DFT results

LDA gives antipolar orthorhombic (Pbca) Hf0.5Zr0.5O2 doped with 12.5 cat.% Sc, charge-compensated by oxygen vacancies on 3.12% of the O sites (Hf14Zr14Sc4O62 SQS supercell, one configuration, matched to the polar phase's (111) plane at +2% biaxial strain, own lowest-energy orientation) (remark: not checked against measurements) a shortest lattice parameter of the pseudocubic cell of 5.015 Å, a length of the middle pseudocubic axis of 5.074 Å and a longest pseudocubic lattice parameter of 5.191 Å.

r2SCAN gives an O atom (of a hydroxyl; neighbours Ga at 1.87 Å (which has 4 O), Zn at 2.04 Å (4 O); H at 0.967 Å; 0.97 Å from the defect) at an O vacancy holding two H (charge +2; as one H on metal and a hydroxyl; the missing O was bonded to 2 Ga and 1 Zn; nearest metals Zn at 1.7 Å, Ga at 1.8 Å, Ga at 3.0 Å, Ga at 3.1 Å and Ga at 3.6 Å) in Ga-Zn-O in the amorphous phase (Ga:Zn at. ratio 1:1) (remark: not checked against measurements; a learned potential made the glass; includes a lasting rearrangement of the glass; without the cell's charged background, about 0.2 eV higher per unit of positive charge; with the core hole its sign may differ) an initial-state chemical shift of the O 1s binding energy from its mean in the defect-free film of 0.74 eV and an O 1s binding energy shift in the initial-state approximation, relative to the same atom without the defect of 1.04 eV.

HSE06 gives Hf on In's site next to interstitial O in bixbyite In2O3 [Ia-3] (in its lowest form at each charge) (remark: the pair may not be bound; the supercell may bias an open shell's anisotropy; not checked against measurements) an E_f(strained) − E_f(unstrained) for q = +2 at EF = E_VBM, hydrostatic ΔV/V0 = -1.5% of 159 meV, an E_f(strained) − E_f(unstrained) for q = +2 at EF = E_VBM, hydrostatic ΔV/V0 = +1.5% of -155 meV, a change in defect formation energy at -2% biaxial strain in the (001) plane, most favorable orientation, charge state +2, Fermi level at the VBM of 215 meV, a change in defect formation energy at +2% biaxial strain in the (001) plane, most favorable orientation, charge state +2, Fermi level at the VBM of -193 meV, a change in defect formation energy at -1% strain under uniaxial stress along [110] for charge state +2, most favorable orientation, Fermi level at the VBM of 24 meV and a change in defect formation energy at +1% strain under uniaxial stress along [110] for charge state +2, most favorable orientation, Fermi level at the VBM of -62 meV.

r2SCAN predicts that an In atom (with a share of the trapped electrons; neighbours O at 2.05, 2.18, 2.19, 2.24 and 2.26 Å; nearest metal Ga at 2.80 Å; 2.08 Å from the defect) at an O vacancy (charge 0; the missing O was bonded to 3 In and 1 Ga; nearest metals Ga at 1.6 Å, In at 2.1 Å, In at 2.6 Å, In at 2.6 Å and Ga at 3.6 Å) in In-Ga-O in the amorphous phase (In:Ga at. ratio 1:1) (remark: such values missed their lab check, which had only other elements; a learned potential made the glass) has a ¹¹⁵In quadrupolar coupling constant C_Q of 114 MHz and an electric field gradient asymmetry parameter of 0.46.

ωB97M-V/SMD//B3LYP-D4 predicts that In–P oxidation by H2O2(aq) in InP modeled as the In(OH)2(H2O)-PH2 cluster (multistep oxidation in 1 M etchant with 6 extra explicit solvent waters) (remark: this method missed its lab check; probably too high, as this functional overestimates saddles with a long O-O bond; the metal has fewer neighbors than in many solids, so may react far more easily than its film; the metal may hold too few waters; ωB97M-V's barriers on metals are below measured ones) has an electronic part (gas phase) of the Gibbs activation barrier at 25 °C of 130.1 kJ mol⁻¹, a ΔΔG‡_solv (continuum model, 25 °C) of -1.3 kJ mol⁻¹, a zero-point correction to the Gibbs free energy barrier at 25 °C of -7.4 kJ mol⁻¹, a thermal enthalpy component of the free energy barrier at 25 °C of 0.3 kJ mol⁻¹ and a -TΔS term in the Gibbs free energy barrier at 25 °C of 1.6 kJ mol⁻¹.

PBEsol predicts that wurtzite Zn0.67Mg0.33O doped with Sc (12.5% of cation sites), charge-compensated by cation vacancies (6.25% of cation sites) (zero external stress, random alloy modelled by one Zn23Mg16Sc6O48 SQS) (remark: not checked against measurements) has an a lattice parameter of 3.329 Å and a unit-cell edge c of 5.005 Å.

r2SCAN+rVV10 gives the reaction NH2(surface) + 1/2 Cl2(g) → Cl(surface) + 1/2 N2(g) + H2(g) on Cl-exchanged β-Si3N4(10-10) (initially 4.5 NH2 and 4.5 NH per nm², 1.5 NH2 per nm² replaced by Cl) (1.32 nm² surface cell) (remark: not checked against measurements) a mean ΔE_rxn from zero up to this coverage of -0.27 eV.

harmonic transition-state theory on rev-vdW-DF2 predicts that the reaction Al(C2H5)I* → AlI* + C2H5* on Al-terminated D023-ZrAl3(110) (remark: this method missed its lab check on barriers) has a log10 of the forward rate coefficient in s⁻¹ at 200 °C of 7.5, a log10 of the forward rate coefficient in s⁻¹ at 300 °C of 8.3, a log10 of the forward rate coefficient in s⁻¹ at 400 °C of 8.9 and a log10 of the backward rate constant in site⁻¹ s⁻¹ at 300 °C and unit coverages of 11.8.

HSE06 at r2SCAN's lattice predicts that S on the Si site (S(Si)) in 4H-SiC (4H polytype, charge +2, C3v symmetry, local vibrational mode: the 2nd highest of 3, mostly of atoms other than the defect's S, 2-fold degenerate, in a phonon gap) (remark: its lab check passed, but had no case like this) has a harmonic wavenumber ν̃ of 716 1/cm.

r2SCAN with HSE06 band edges predicts that interstitial Pt in cubic Sc2O3 [Ia-3] (with the pure elements as reservoirs) (remark: a lower state may be missing; not checked against measurements) has an energy of defect formation with the Fermi level at the gap centre of 5.45 eV and an equilibrium charge state for a mid-gap Fermi level of 0.00 e.

r2SCAN with HSE06 band edges predicts that P on the Ga site (P(Ga)) in cubic GaAs (remark: unreliable, as a larger cell changes the relaxation energy greatly) has a reorganization energy for electron capture by the q = +2 defect of 0.23 eV.

HSE06 gives a defect pair of a vacancy on the O sublattice and La on the Hf site (V(O)–La(Hf)) in zircon-type HfSiO4 (charge -2, spin 1/2, about Cs symmetry, nucleus: La with 7 O at 2.32 to 2.62 Å, part of the defect, 3.41 Å from the atom with the most spin) (remark: hardly checked against measurements for such a metal; the isotropic part lacks core polarization) an isotropic hyperfine constant a_iso of ¹³⁹La of -35.8 MHz and a lanthanum-139 axial hyperfine parameter b (with A∥ = a + 2b) of -10.1 MHz.

PBE0-D3(BJ)//ωB97X-D3(BJ) predicts that the protolytic ligand exchange Ti(CH3CH(CH3)O)4 + HCl → Ti(CH3CH(CH3)O)3Cl + CH3CH(CH3)OH in the gas phase (remark: the same calculation in ωB97M-V missed its lab check on transition metals' reaction enthalpies) has a H(products) − H(reactants) at 298 K of -31.4 kJ mol⁻¹.

ωB97X-D3(BJ) gives the reactant adduct in the vapor-phase ligand-exchange step WHCl4 + AlH3 → WH2Cl3 + AlH2Cl (doublet spin state) an Al–Cl distance (bond formed in the reaction) of 3.49 Å and a Mayer bond order (MBO) of the Al–Cl bond created during the reaction of 0.00.

ωB97M-V/SMD//B3LYP-D4 predicts that the second transition state in the aqueous cleavage of the Hf-O bond of Hf(OH)3-OSi(OH)3 (a cluster model of a silicate of Hf) by HF2⁻ (3 further explicit waters, etchant at 1 mol/L, a path on which the metal first binds the new group; at this point: Hf-F forms) has a Wiberg bond order of the Hf–F bond being formed of 0.12.

rev-vdW-DF2 predicts that the transition state for diffusion of O into the Ru/Si-terminated CsCl-type RuSi(110) surface (the least strongly bound of 9.6 O/nm² adsorbed atoms (7 per cell), the others staying on the surface, on the path between its preferred site in the top 2.15 Å and its preferred site 2.15 to 4.3 Å below the surface) (remark: the layer reconstructs the surface, and other reconstructions may be lower; a whole plane shifted sideways, so it may depend on the slab's size; the saddle leads to a state with another adatom moved) has a largest atomic displacement in the host lattice caused by all the cell's oxygen atoms together of 1.51 Å and a host-lattice strain energy per cell due to all O atoms of 7.05 eV.

r2SCAN+rVV10 gives a 4-atom Re cluster on bare monoclinic HfO2(-111) (lowest flat-lying form) a shortest intracluster Re–Re distance of 2.29 Å, a shortest bond length to surface O of 1.96 Å, a Q_Bader of the cluster of 0.44 e, a μ_spin(cluster), Hirshfeld of 0.0 μB and a binding energy of the cluster to the surface, relative to the free cluster in the same frozen geometry (positive if bound) of 7.69 eV.

HSE06 predicts that Er on the Mg site (Er(Mg)) in ordered Mg0.75Cd0.25Te [#215] (alloy with an ordered atomic arrangement) (remark: the carriers may be the host's own; spin-orbit coupling matters here, and is left out; the host's gap may be too narrow; this method missed its lab check; 4f levels left out) has a transition level ε(+1/−1) measured from the VBM of 2.54 eV and a transition level ε(+1/−1) measured down from the CBM of 0.22 eV.

r2SCAN+rVV10//rev-vdW-DF2 gives the decomposition of surface-bound MoO2Cl2 to surface-bound MoO2Cl and Cl on Mo(321) with 5.4 coadsorbed Si atoms per nm² (surface cell area 1.11 nm²) (remark: the same calculation in rev-vdW-DF2 missed its lab check on clean surfaces' barriers; the barrier may be too high, as the path starts above the reactants' lowest state) an Ea,app (from the gas-phase reactant) of -3.64 eV.

PBEsol on r2SCAN geometries predicts that Pt diffusion by exchange with a vacancy in Ti2CN [#141] (ordered alloy, substitutional on the Ti site, paired with a Ti vacancy) (remark: not checked against measurements) has an Eb(solute–vacancy), with Eb > 0 for attraction of 0.49 eV.

r2SCAN on HSE06 geometries gives Ga on Mg's site next to Sc on Mg's site in MgO [Fm-3m] (charge -1, spin 1/2, about C2v symmetry, nucleus: Ga with 6 O at 2.19 to 2.44 Å, part of the defect, 2.71 Å from the atom with the most spin) (remark: the isotropic part lacks core polarization; in a test radical the isotropic part was over 25% off the all-electron value) a ⁶⁹Ga isotropic hyperfine coupling of -724 MHz and an axial hyperfine coupling constant b of ⁶⁹Ga (with A∥ = a + 2b) of -11.7 MHz.

HSE06 predicts that a defect pair of S on the O site and Mg on the Si site (S(O)–Mg(Si)) in alpha-quartz SiO2 (charge +1, spin 1/2, about C1 symmetry, nucleus: O with 1 S at 1.59 Å and 1 Si at 1.72 Å, 1.59 Å from the atom with the most spin) (remark: this charge is never the stable one) has an isotropic ¹⁷O HFCC of -16.6 MHz, an anisotropic ¹⁷O hyperfine coupling constant b (A∥ = a + 2b) of -24.1 MHz, a CQ(¹⁷O) of -10.3 MHz, an asymmetry parameter η of 0.06, a ∫(ρ↑ − ρ↓) dV over the atom's Voronoi cell of 0.131 electrons and a s-orbital spin population in the atom's PAW sphere of 0.003 electrons.

PBEsol on HSE06 geometries predicts that a defect pair of Hf on the Al site and Ge on the Al site (Hf(Al)–Ge(Al)) in corundum (Al2O3) (charge +1, spin 1/2, about C3 symmetry, nucleus: Al with 6 O at 1.83 to 2.05 Å, 2.92 Å from the atom with the most spin, mean of 3 alike) (remark: this charge is never the stable one; the sign means little, as η is near 1) has a ²⁷Al CQ of 3.23 MHz.

r2SCAN gives Sn [I41/amd] (white-tin-type structure, in tension along [110], other stresses relaxed) a bond length d of the most stretched Sn–Sn pair at a tensile strain of 12.5% of 3.171 Å and a bond length d of the most stretched Sn–Sn pair at a tensile strain of 15% of 3.186 Å.

rev-vdW-DF2 gives the surface step CHCHCHCHCCHCH* + O* → CHCHCCHCHCHC* + OH* on the (100) face of rhodium a dTS(C-H), breaking bond of 1.38 Å, a forming H-O bond distance at the TS of 1.19 Å, a magnitude of the imaginary frequency at the transition state in the rigid-slab approximation of 1266 1/cm, a total net Bader charge of the adsorbed species in the TS geometry of -1.19 e and an E_ZPE(TS) − E_ZPE(IS) of -0.11 eV.

ωB97M-V/SMD//B3LYP-D4 predicts that the second transition state in the aqueous cleavage of the Si-O bond of Si(CH3)(OH)2-OSiH3 (a cluster model of a low-k organosilicate) by H3PO4 (1 further explicit water, etchant at 1 mol/L, associative path; at this point: Si-O breaks) has a Wiberg bond order between the central Si and the leaving O of 0.20, a partial charge on the central Si from IAO population analysis of 1.80 e and an IAO-derived partial atomic charge on the O being displaced of -0.87 e.

r2SCAN+rVV10 predicts that the polar Pca2₁ phase of Hf0.5Zr0.5O2 with 9.38 cat.% Sc and 9.38 cat.% P (zero external stress, random alloy modelled by one Hf13Zr13Sc3P3O64 SQS) has an effective coordination number of phosphorus of 4.3, a mean interatomic distance from P to its bonded neighbors of 1.599 Å, an effective coordination number of oxygen of 2.8 and a mean interatomic distance from O to its bonded neighbors of 2.015 Å.

LAK on r2SCAN geometries gives an O atom (bonded to 2 In and 1 Ga; 2.90 Å from the defect) at interstitial H (charge +1; as a hydroxyl; nearest metals In at 2.6 Å, In at 2.7 Å, Ga at 2.7 Å, In at 2.8 Å and In at 3.0 Å) in a-InGaZnO (In:Ga:Zn = 2:1:2) (remark: such values missed their lab check; a learned potential made the glass) a C_Q(¹⁷O) of 4.27 MHz.

PBEsol predicts that a rutile TiO2 supercell (16 formula units) with 1 In and 1 V substituting for Ti atoms (single-domain Cm phase, lowest-energy configuration sampled, clamped at its stress-free lattice, 0 K, parent rutile axes ordered a ≤ b) (remark: the same calculation in r2SCAN+rVV10 missed its lab check; seems to include a switch that may be irreversible; the cell is polar, so this may be a frozen ferroelectric's response; undoped rutile TiO2 comes out much too soft) has an effective dielectric constant along the c axis over a ±1 MV/cm field range of 253, a dielectric polarization induced by a c-axis bias of 1 MV/cm of the stiffer polarity of 12.32 μC cm⁻², a capacitive energy density on charging to 1 MV/cm along +c or −c, whichever is dielectrically stiffer of 5.43 J/cm³, a polarization change ΔP from 0 to 1 MV/cm along the softer of the ±c directions of 32.29 μC cm⁻² and a volumetric energy density stored on charging to 1 MV/cm along c with the softer bias polarity of 13.22 J/cm³.

r2SCAN predicts that a defect pair of a vacancy on the N sublattice and B on the Al site (V(N)–B(Al)) in 2H-AlN (charge +3, Cs symmetry, atom: the defect's B, with 3 N as neighbours) has a largest wavenumber from the one-atom partial Hessian (rest of the lattice frozen) of 829 1/cm, a middle principal Einstein frequency of the atom with the rest of the lattice held fixed of 804 1/cm and a lowest vibrational wavenumber from the single-atom partial Hessian (all other atoms frozen) of 686 1/cm.

r2SCAN+rVV10 predicts that an Al atom (bonded to H and 2 C, and to Cl of the surface) of intact adsorbed AlHMe2 on Si(100)-(2×1), with one Cl on each dimer atom (coverage 0.85 per nm²) (remark: at best metastable, as a reacted form is lower) has a length of the Al–H bond of 1.64 Å, a length of the Al–C bond of 1.95 Å, an adsorbate–substrate bond distance d(Al–Cl) of 2.53 Å and a vertical distance above the highest heavy atom of the adsorbate-free surface of 1.4 Å.

PBE0-D3(BJ) gives the gas-phase reaction GaCl2(NHtBu) → GaCl2(NH2) + Me2C=CH2 (remark: not checked against measurements) a ΔS^‡ for one step at 298 K, 1 bar of 11 J/(mol K).